Computed values

Task: estimate the DD-r2SCAN result for the complex formed by a missing O atom and La at the Zr position in HfZrO$_{4}$ (space group Pc, no. 7) (ordered alloy, lowest-energy configuration for each charge state) (remark: not checked against measurements).
Answer: acceptor ionization energy (0/-) 5.01 eV, d(E$_{T}$ − E$_{V}$)/dp, 0/-1 level 8 meV/GPa and pressure coefficient of E$_{C}$ − ε(0/-1) 6 meV/GPa

Task: estimate the r2SCAN with HSE06 band edges result for Fe on Ta's site in Aurivillius-phase SrBi2Ta2O9 (space group Cmc21) (remark: less sure for a partly filled d or f shell; the host's gap is unsure; this method missed its lab check).
Answer: triple acceptor level (2-/3-) above E$_{v}$ 3.43 eV and triple acceptor level (2-/3-) below E$_{c}$ 0.34 eV

Q: What does DD-RSH-CAM give for Rh at the Mg position in Mg$_{3}$CdTe$_{4}$ (space group P$\bar{4}$3m, no. 215) (alloy with an ordered atomic arrangement) (remark: spin-orbit coupling matters here, and is left out; less sure for a partly filled d or f shell)?
A: The donor level (+/0) above E$_{v}$ is 0.28 eV, the donor ionization energy (+/0) is 3.07 eV, the acceptor ionization energy (0/-) is 2.00 eV and the acceptor level (0/-) below E$_{c}$ is 1.36 eV.

Q: What does PBEsol on r2SCAN geometries give for an extra Ni atom in borosilicate glass with four B to 15 Si (mean over cells' lowest sites) (remark: not checked against measurements; the glass is a bond-switching model)?
A: The double donor level (2+/+) above E$_{v}$ is 0.62 eV, the donor level (+/0) above E$_{v}$ is 2.88 eV and the acceptor ionization energy (0/-) is 4.23 eV.

Task: estimate the r²SCAN result for Be on Si's site next to vanadium (V, which isn't a vacancy) on Si's site in 4H-SiC (space group P63mc) (in its lowest form at each charge) (remark: not checked against measurements).
Answer: acceptor ionization energy (0/-) 0.36 eV, d(E$_{T}$ − E$_{V}$)/dp, 0/-1 level -2 meV/GPa and pressure coefficient of E$_{C}$ − ε(0/-1) 4 meV/GPa

Q: What does HSE give for Ca on Hf's site next to N on O's site in monoclinic HfO2 (space group P21/c) (in its lowest form at each charge) (remark: its two charges lie on unlike sites or axes; not checked against measurements)?
A: The double donor level (2+/+) above E$_{v}$ is 1.73 eV, the d(E$_{T}$ − E$_{V}$)/dp, +2/+1 level is 2 meV/GPa and the pressure coefficient of E$_{C}$ − ε(+2/+1) is -1 meV/GPa.

Task: estimate the HISS result for La at the Zr position in baddeleyite (ZrO$_{2}$) (spin-polarized, total moment 2 μB at charge state +1 and 1 μB at charge state 0) (remark: the same atoms are lower as another defect; the host itself traps this carrier about as well; this method missed its lab check).
Answer: donor level (+/0) above E$_{v}$ 0.79 eV and donor ionization energy (+/0) 5.35 eV

Q: What does r²SCAN give for C on Si's site next to interstitial Li in alpha-quartz SiO2 (space group P3221) (in its lowest form at each charge) (remark: not checked against measurements)?
A: The acceptor ionization energy (0/-) is 4.88 eV, the d(E$_{T}$ − E$_{V}$)/dp, 0/-1 level is 137 meV/GPa and the pressure coefficient of E$_{C}$ − ε(0/-1) is -44 meV/GPa.